Sb3NS3 in P6_3/m by r2SCAN+rVV10 shifted to the HSE06 gap => optical absorption edge at 10 μm⁻¹ (direct transitions only) 1.32 eV, optical absorption coefficient for vertical transitions at a wavelength of 589 nm 33 per μm, theoretical maximum power conversion efficiency of a 0.5 μm thick solar cell from direct absorption 31.9 %
cesium hexachlororhenate(IV) (Cs2ReCl6) in Fm-3m by r2SCAN+rVV10 shifted to the HSE06 gap => optical absorption edge at 10 μm⁻¹ (direct transitions only) 3.32 eV, optical absorption coefficient for vertical transitions at a wavelength of 589 nm 0.00 per μm, theoretical maximum power conversion efficiency of a 0.5 μm thick solar cell from direct absorption 1.2 %